| Crystal | Symmetry | Case | Functional | Result |
|---|---|---|---|---|
| Tb2O7Se2 | P4_2/ncm | - | r2SCAN | B_0 115 GPa |
| FeCo6Ga intermetallic | P-6m2 | - | r2SCAN | magnetic moment at the Fe site 2.95 Bohr magnetons; magnetic moment at the Ga site -0.07 Bohr magnetons |
| MnCo2 intermetallic | P-3m1 | - | r2SCAN | volume 12 Å³/atom |
| BaPd2GaSn intermetallic | P4/nmm | - | r2SCAN | bare Drude plasma energy 4.19 eV; lowest bare plasma energy over all polarisations 3.30 eV; lowest plasmon frequency 11.34 eV; localised surface plasmon Q factor (−ε_1/ε_2) for 633 nm light 0.79; solar absorptance at zero transmittance 35 %; luminous transmittance of a 10 nm thick film 42 % |
| Sc2NiPt3Ga2 intermetallic | P3m1 | - | r2SCAN | Sc 3d electron count per atom (filled states) 1.7; E_F-referenced center of mass of the occupied Sc 3d partial DOS -2.50 eV; Ni 3d electron count per atom (filled states) 8.9; E_F-referenced center of mass of the occupied Ni 3d partial DOS -1.59 eV; Pt 5d electron count per atom (filled states) 9.0; E_F-referenced center of mass of the occupied Pt 5d partial DOS -3.71 eV |
| ScZrRuRh intermetallic | F-43m | - | r2SCAN | plasma frequency ω_p 3.74 eV; rms Fermi velocity ⟨v_F²⟩^(1/2) 5.35 ×10⁵ m/s; ρλ 20.2 ×10⁻¹⁶ Ω m² |
| Y2Zn2Al intermetallic | Cmmm | - | r2SCAN | G-modulus 39.2 GPa; elastic modulus 99.0 GPa; Poisson ratio 0.26; crystallographic density D_x 5.22 g cm⁻³; bulk modulus B 68.2 GPa; A_U 0.85 |
| K2Rb2Sb2O5 | Cm | - | r2SCAN | ⟨V_Bader⟩(Rb) 26.9 Å3; ⟨V_Bader⟩(K) 21.0 Å3; ⟨V_Bader⟩(Sb) 28.3 Å3; ⟨V_Bader⟩(O) 19.0 Å3 |
| WMoTeSe2S | P3m1 | - | r2SCAN+rVV10 | bulk/shear modulus ratio 1.45; longitudinal wave speed c_L 3.55 km s⁻¹; transverse elastic wave velocity v_t 2.13 km s⁻¹; mean sound speed 2.35 km s⁻¹; T_D 253 K; theoretical minimum κ_L 0.57 W/(m K) |
| AcGaZrO5 | C2/c | - | r2SCAN | Ac 5f electron count per atom (filled states) 0.4; Ac 5f-band center vs. VBM (occupied states) -1.62 eV; Zr 4d electron count per atom (filled states) 1.7; Zr 4d-band center vs. VBM (occupied states) -2.55 eV; O 2p electron count per atom (filled states) 4.9; O 2p-band center vs. VBM (occupied states) -1.60 eV |
| KHS4 | P-1 | - | r2SCAN+rVV10 | calculated smallest direct band-gap energy E_g,dir 1.46 eV |
| LiAcIr2Ga2 | P-3m1 | - | r2SCAN | volume-normalized absorption cross section of a small nanosphere in water (400–700 nm) 17 μm²/μm³; volume-normalized absorption cross section of a small nanosphere in water (700–1350 nm) 4.5 μm²/μm³ |
| RhCu | R-3m | - | r2SCAN | μ_0M 0.17 T; spin polarization of the density of states at the Fermi level -32 % |
| magnesium tantalum selenide MgTa4Se8 | P6_3/mmc | - | r2SCAN | plasma frequency ω_p 1.24 eV; rms Fermi velocity ⟨v_F²⟩^(1/2) 2.36 ×10⁵ m/s; ρλ 84.2 ×10⁻¹⁶ Ω m²; lowest Drude plasma frequency 1.19 eV; maximum Drude plasma frequency 1.35 eV; figure of merit ρλ along the optimal transport axis 82.4 ×10⁻¹⁶ Ω m² |
| barium rhodium iridium boride Ba2Rh3Ir2B4 | Fmmm | 193Ir nuclear gamma resonance (NGR) spectrum | r2SCAN | isomeric shift of iridium referred to Ir metal 0.87 mm/s |
| magnesium hafnium zirconium nitride MgHfZr2N | P4/mmm | - | r2SCAN | density of states at the Fermi level 0.54 per eV per atom |